Formula, System, Theory, Remark, net Bader charge on the reacting Cl atom at the saddle point [e]
Rh(111) with 4.0 Cl/nm² on the terrace, "etch step *RhCl2 + *Cl → RhCl3(g) (the Rh is an adatom, and takes Cl from the terrace), 0.99 nm² cell", r2SCAN+rVV10, its electronic state is in doubt; r2SCAN+rVV10's magnetism here may be an artefact, -0.43